Simulation summary

tetragonal yttrium palladium telluride (YPd5Te) (No. 123) by DFT (r2SCAN) -> formation enthalpy -0.65 eV/atom
orthorhombic titanium nickel silicide (Ti2Ni2Si) (No. 71) by DFT (LDA) (remark: doubtful: it includes the strain energy of another functional's geometry) -> formation enthalpy -0.60 eV/atom